Within DFT-r2SCAN, NiCu5Zn4 (P4/mmm) is found to have a lightness in the CIE L*a*b* color space of 91, an a* of -6, a colour coordinate b* of 21 and a chroma (C*_ab) of 22.

LaPd3Pt2 (P6/mmm) was studied in DFT-r2SCAN, where its lightness in the CIE L*a*b* color space equals 83, its a* equals 0.00, its colour coordinate b* equals 3 and its chroma (C*_ab) equals 3.

Within DFT-r2SCAN, Ga2AuNiLa (No. 129) is found to have a lightness in the CIE L*a*b* color space of 80, an a* of 1, a colour coordinate b* of 9 and a chroma (C*_ab) of 9.

AuCu2La8 (No. 12) was studied in DFT-r2SCAN, where its lightness in the CIE L*a*b* color space equals 86, its a* equals -2, its colour coordinate b* equals 4 and its chroma (C*_ab) equals 5.